First-principles data

We ran RPBE ΔSCF on r2SCAN+rVV10 geometries on a Zr atom (in Cl3Zr; bonded to 3 Cl, and to N of the surface) of the adsorbed product of the step ZrCl4 → ZrCl3* + Cl* on pristine TiN(100) (surface coverage 0.86 nm⁻²) (remark: not checked against measurements; the product may have lower forms; less sure for a transition metal in a compound) and found that its XPS chemical shift of Zr 3d5/2 vs. Zr bonded to 4 Cl in ZrCl4(g) (adsorbate-free surface work function added) is -6.16 eV.